With HSE06 on r2SCAN geometries, we obtain for an O atom (bonded to 1 In, 2 Ga and 1 Zn; 2.96 Å from the defect) at interstitial H (charge -1; as H on metal; nearest metals Zn at 1.6 Å, Zn at 1.8 Å, Ga at 2.8 Å, Ga at 3.0 Å and In at 3.1 Å) in non-crystalline InGaZnO4 formed by cooling at 3 kelvin per picosecond (remark: such values missed their lab check; a learned potential made the glass; usually not the lowest form at this charge) a ¹⁷O quadrupole coupling constant (C_Q) of -4.33 MHz.